First-principles data

formula, space group, theory, result
Ba2Ni2Zn, C2/m, r2SCAN+rVV10, Ni quadrupolar coupling constant CQ (absolute value) 19.4 MHz; frequency of the uppermost Ni NQR line 9.68 MHz; Zn-site Vzz 9.00 ×10²¹ V/m²; ηQ(Zn) 0.00; Zn quadrupolar coupling constant CQ (absolute value) 26.6 MHz; frequency of the uppermost Zn NQR line 7.97 MHz
V2Ru3In, P4/mmm, r2SCAN with spin–orbit coupling, magnetic anisotropy constant K 0.14 MJ/m³; magneto-crystalline anisotropy energy E_MCA 0.038 meV per magnetic atom